First-principles data

| formula | system | method | remark | surface stress along the 5.01 Å cell edge (tensile positive) [N/m] | tension-positive surface stress at right angles to the cell's 5.01 Å side [N/m] | magnitude of the surface stress f_xy (x along the 5.01 Å cell edge) [N/m] |
|---|---|---|---|---|---|---|
| vacuum-separated HfO2 (101) slab containing 12 cation planes and constructed from the non-centrosymmetric orthorhombic structure (space group Pca2_1) | [001] polar axis, 1×2 in-plane supercell, 1 extra O²⁻ on the positive surface and 1 missing from the negative surface per 73 Å² | r2SCAN+rVV10 | not checked against measurements | -1.67 | 4.20 | 0.61 |